We ran PET-OMat-S (machine-learned potential) on V3Mo2 [No. 166] (-2.25% uniaxial strain along [0001]) and found that its volume is 14.3 Å³ per atom.
We ran HISS on GaSb4As5 [No. 8] and found that its volume is 34.8 Å³ per atom.